Simulation summary

When N on O's site with added H near the interface of amorphous Al2O3 on amorphous In3GaZn2O8 (2.4 Å into the amorphous In3GaZn2O8 from interface 1) is calculated with HSE06 (remark: one site in one model; includes a wider rearrangement of the stack; not checked against measurements), the binding energy (positive if bound) relative to a free H atom (charge +3 before and after) is 3.47 eV and the binding energy (positive if bound) relative to a free H atom (charge +2 before and after) is 3.69 eV.